DFT results

| crystal | symmetry | system | theory | remark | m_h* (harmonic average over directions) [m_e] |
|---|---|---|---|---|---|
| Pb2ZrHfO6 | P4mm | - | r2SCAN | - | 0.608 |
| RbLiTeBr4Cl2 | C2 | with the lattice vectors of CsLiTeBr4Cl2 | MGGAC | doubtful | 5.684 |
| BiTlF6 | Fm-3m | uniaxial strain ∥ [001]: +2.4%, transverse dimensions constant | HLE17 | doubtful | 0.936 |
| C3H9ClPb | P2_1/m | at 4 GPa | GLLB-SC | doubtful | 1.949 |